DFT results

| Compound | Case | Functional | d(F–C) [angstrom] |
|---|---|---|---|
| gaseous difluorocarbene (CF2) | F atom (bonded to C; one of 2 alike), isolated gas-phase molecule | r²SCAN+rVV10 | 1.30 |